Simulation summary

Compound & Symmetry & Functional & Remark & Alloy formation enthalpy from the I4/mmm parent compounds V₂In and Ti₂In [meV per atom] \\
\hline
TiVIn & I4mm & rSCAN & doubtful: it includes the strain energy of another functional's geometry & -26.09 \\
Ti₃VIn₂ intermetallic & Amm2 & AM05 & doubtful: it includes the strain energy of another functional's geometry & 51.69 \\